1. monoclinic TiSiN2O (space group Cc, #9): r²SCAN0 computed VBM–CBM gap 4.6 eV
2. orthorhombic Pd-Rh compound PdRh (space group Pmmm, #47), 3/3 superlattice: DFT-LDA average volume per atom 14 A^3/atom